| Crystal | Space group | Functional | Result |
|---|---|---|---|
| monoclinic ordered MgGe<sub>0.5</sub>Si<sub>0.5</sub>N<sub>2</sub> | Pc | r²SCAN | modulus of rigidity 102 GPa; Young's modulus 256 GPa |
| tetragonal ordered In<sub>0.5</sub>Ga<sub>0.5</sub>Bi | P-4m2 | r2SCAN+rVV10 | density 8.70 g/cm3; formation energy ΔE<sub>cp</sub> relative to the most competing phases 66 meV/atom; cohesive energy per atom 2.65 eV per atom; electronic DOS g(E<sub>F</sub>) 0.26 per eV per atom |